r2SCAN run on InGaZnO4 in a low-density amorphous state at 4.75 g/cm³, O atom (bonded to 1 In and 2 Ga; 3.98 Å from the defect) at an O vacancy holding two H (charge +2; as one H on metal and a hydroxyl; the missing O was bonded to 2 In and 1 Ga; nearest metals Ga at 1.7 Å, In at 2.0 Å, In at 2.4 Å, Ga at 3.3 Å and Zn at 3.8 Å) (remark: such values missed their lab check; a learned potential made the glass) finished: C_Q(¹⁷O) = 5.10 MHz, quadrupole asymmetry parameter η = 0.80